Formula; Symmetry; Case; Functional; Result
Fe3Co; Cmmm; +0.8% uniaxial strain along [100]; MACE-MPA-0 (machine-learned potential); "elastic strain energy 0.385 meV per atom; uniaxial tensile stress (negative in compression) 1.302 GPa"
B2 LuAu; -; (111) biaxial strain, ε = -2%; PET-OMat-S (machine-learned potential); "elastic strain energy 8.241 meV per atom; average in-plane stress (tensile positive) -3.038 GPa"